DFT results

SCAN+rVV10 predicts that the ordered In0.4Al0.6Sb(010) surface (Imm2, no. 44) (11.1 Å thin film) (remark: doubtful: it includes the strain energy of another functional's geometry) has a specific surface energy of 0.58 J/m2.

WC gives the AlCuNi2(110) surface (Pmmm, no. 47) (8.2 Å thin film) a density of states within about 0.2 eV of the Fermi energy of 0.433 states/eV per atom.